First-principles data

r2SCAN+rVV10 with HSE06 band edges gives trigonal La2O3(0001)/hexagonal BN(0001) a valence band step from BN to La2O3 of 0.31 eV and a conduction band step from BN to La2O3 of 0.07 eV.
r2SCAN+rVV10 with HSE06 band edges predicts that Fmmm Rb2P3(011) on I4/mmm K2HgO2(001) has a valence band step from K2HgO2 to Rb2P3 of 1.46 eV and a conduction band step from K2HgO2 to Rb2P3 of -0.47 eV.
r2SCAN+rVV10 with dielectric-dependent hybrid r2SCAN band edges predicts that AgInS2(101)/AgInSe2(101) (remark: not checked against measurements) has a valence band step from AgInSe2 to AgInS2 of -0.43 eV and a conduction band step from AgInSe2 to AgInS2 of 0.28 eV.
Measurements on the interface of GaN with SiC find a valence band offset of 0.48 eV (in size, (0001) face, type II, capacitance-voltage). r2SCAN+rVV10 with dielectric-dependent hybrid r2SCAN band edges predicts that F-43m GaN(110) on F-43m SiC(110) has a valence band step from SiC to GaN of -1.05 eV.
r2SCAN+rVV10 with dielectric-dependent hybrid r2SCAN band edges predicts that I-42d CdSnAs2(110) on P-4m2 InGaAs2(100) [zincblende (110)] (remark: not checked against measurements) has a valence band step from InGaAs2 to CdSnAs2 of 0.01 eV and a conduction band step from InGaAs2 to CdSnAs2 of -0.40 eV.
r2SCAN+rVV10 with dielectric-dependent hybrid r2SCAN band edges gives CuAlTe2(110)/AlInAs2(100) [zincblende (110)] (remark: not checked against measurements) a valence band step from AlInAs2 to CuAlTe2 of 0.22 eV and a conduction band step from AlInAs2 to CuAlTe2 of 0.86 eV.
r2SCAN+rVV10 with HSE06 band edges predicts that Ag3AsSe3(11-20)/tetragonal GeO2(110) has a valence band step from GeO2 to Ag3AsSe3 of 3.38 eV and a conduction band step from GeO2 to Ag3AsSe3 of 0.97 eV.
r2SCAN+rVV10 with HSE06 band edges predicts that P41212 SiO2(100) on F-43m BAs(110) has a valence band step from BAs to SiO2 of -4.22 eV and a conduction band step from BAs to SiO2 of 1.58 eV.
r2SCAN+rVV10 gives BeTe(110)/cubic CdS(110) a valence band step from CdS to BeTe of 1.18 eV.
r2SCAN+rVV10 with HSE06 band edges gives As2SO6(001)/Te(10-10) a valence band step from Te to As2SO6 of -3.24 eV and a conduction band step from Te to As2SO6 of 2.07 eV.
r2SCAN+rVV10 with HSE06 band edges gives PrOBr(001)/BaSiO3(001) (remark: 4f levels left out) a valence band step from BaSiO3 to PrOBr of -1.19 eV and a conduction band step from BaSiO3 to PrOBr of -2.27 eV.
r2SCAN+rVV10 with HSE06 band edges predicts that F-43m AlP(110) on Pna21 ZnGeN2(010) has a valence band step from ZnGeN2 to AlP of 0.99 eV and a conduction band step from ZnGeN2 to AlP of -0.01 eV.
r2SCAN+rVV10 with HSE06 band edges gives CaF2(110)/V2MoO8(010) a valence band step from V2MoO8 to CaF2 of -2.14 eV and a conduction band step from V2MoO8 to CaF2 of 5.40 eV.
r2SCAN+rVV10 with HSE06 band edges predicts that Ge2Sb2Te5(0001)/GaSe(0001) (P6_3/mmc) has a valence band step from GaSe to Ge2Sb2Te5 of 0.74 eV and a conduction band step from GaSe to Ge2Sb2Te5 of -0.72 eV.
r2SCAN+rVV10 with HSE06 band edges predicts that Ia-3 Sc2O3(100) on Pm-3m CsHgF3(100) has a valence band step from CsHgF3 to Sc2O3 of -0.05 eV and a conduction band step from CsHgF3 to Sc2O3 of 3.30 eV.
r2SCAN+rVV10 with HSE06 band edges predicts that Mg2V2O7(001)/monoclinic ZrO2(110) has a valence band step from ZrO2 to Mg2V2O7 of -1.26 eV and a conduction band step from ZrO2 to Mg2V2O7 of -2.24 eV.